DFT results

When Mo on Al's site in wurtzite AlN [P63mc] (charge +2, spin 1/2, about Cs symmetry, nucleus: Al with 4 N at 1.87 to 1.96 Å, 3.2 Å from the atom with the most spin, mean of 2 alike) is calculated with DD-PBE0 on HSE06 geometries, the quadrupole coupling eQVzz/h of ²⁷Al is 7.00 MHz and the net spin on the atom (in its Voronoi cell) is 0.008 electrons.
We ran r2SCAN on HSE06 geometries on Cr incorporated on the Al sublattice (Cr$_{\mathrm{Al}}$) in corundum (Al$_{2}$O$_{3}$) (charge -2, spin 5/2, about C3 symmetry, nucleus: Al with 6 O at 1.83 to 1.99 Å, 3.24 Å from the atom with the most spin, mean of 3 alike) and found that its quadrupole coupling eQVzz/h of ²⁷Al is -7.11 MHz and its net spin on the atom (in its Voronoi cell) is 0.003 electrons.